Computed values

- amorphous phase of InGaZnO4 (3 K/ps quench), Zn atom (bonded to 4 O; 2.66 Å from the defect) at interstitial H (charge -1; as H on metal; nearest metals Ga at 1.6 Å, Zn at 1.8 Å, Zn at 2.5 Å, Ga at 2.6 Å and Zn at 2.7 Å): HSE06 on r²SCAN geometries (remark: such values missed their lab check; a learned potential made the glass; usually not the lowest form at this charge) zinc-67 quadrupolar coupling C_Q -28.2 MHz